{"compound": "scheelite-type zirconium orthogermanate(001) surface", "system": "10.5 Å thin film", "method": "HSE06@PBE", "ionization energy [eV]": 8.8}
{"compound": "Si2GeN4", "space_group": "P2_1/m", "system": "neutral point defect V_N (site 4 of 4), relative to the pure elements, supercell of 28 atoms", "method": "DFT-LDA", "formation energy E_f [eV]": 5.7}
{"compound": "alpha-quartz BeF2", "space_group": "P3121", "system": "(0001) surface, 10.6 Å film", "method": "PBE+D3", "remark": "doubtful: it includes the strain energy of another functional's geometry", "γ_surf [J/m²]": 0.9}
{"compound": "CoNiB", "space_group": "Ima2", "system": "(010) surface, 4.9 Å film", "method": "DFT (PBEsol)", "mean density of states in a window of roughly ±0.2 eV centred on E_F [states/eV per atom]": 1.047, "electron spin polarization in an energy window around E_F [%]": -36.06, "highest spin magnetic moment among all atomic sites [μB]": 1.154}